DFT results

Task: estimate the HSE06 result for an In₃Y₆O₂(101) slab [I4/mmm, no. 139] (13.7 Å film) (remark: doubtful: it includes the strain energy of another functional's geometry).
Answer: surface energy 1.00 J m⁻²

Task: estimate the vdW-DF3-opt1 result for a Cu₂NiBa(112̄0) slab [R3̄m, no. 166] (4.2 Å film) (remark: doubtful: it includes the strain energy of another functional's geometry).
Answer: surface energy 1.10 J m⁻²

Task: estimate the MS0 result for a VTi₃C₃(001) slab [Cmcm, no. 63] (10.8 Å film) (remark: doubtful: it includes the strain energy of another functional's geometry).
Answer: surface energy 1.81 J m⁻²

Task: estimate the optB88-vdW result for an Al₄N₃P(112̄0) slab [P3m1, no. 156] (8.2 Å film) (remark: doubtful: it includes the strain energy of another functional's geometry).
Answer: surface energy 1.07 J m⁻²

Q: What does HSE06 give for a BaGeOsO₆(112̄0) slab [P312, no. 149] (5.2 Å film)?
A: The surface energy is 0.22 J m⁻².

Q: What does PET-OMat-S (machine-learned potential) give for a Nb₂Hf₂CN₃(110) slab [P2/m, no. 10] (5.3 Å film)?
A: The surface energy is 1.58 J m⁻².

Q: What does PBEsol give for a HgTlCl₃(010) slab [Pnma, no. 62] (6.4 Å film)?
A: The surface energy is 0.11 J m⁻².

Q: What does PET-OMat-S (machine-learned potential) give for a SnGa₂In(101) slab [P4/nmm, no. 129] (8.2 Å film)?
A: The surface energy is 0.29 J m⁻².